DFT results

* WTlOIBr3 (Cm): PET-MAD-S 1.6 (machine-learned potential) (remark: doubtful: it includes the strain energy of another functional's geometry) ΔE_mix vs. C2/m WTlOBr4 and C2/m WTlOI4 -0.112 meV/atom
* WTlOI2Br2 (C2/m): PET-MAD-S 1.6 (machine-learned potential) (remark: doubtful: it includes the strain energy of another functional's geometry) ΔE_mix vs. C2/m WTlOBr4 and C2/m WTlOI4 0.292 meV/atom
* WTlOI3Br (Cm): PET-MAD-S 1.6 (machine-learned potential) (remark: doubtful: it includes the strain energy of another functional's geometry) ΔE_mix vs. C2/m WTlOBr4 and C2/m WTlOI4 0.344 meV/atom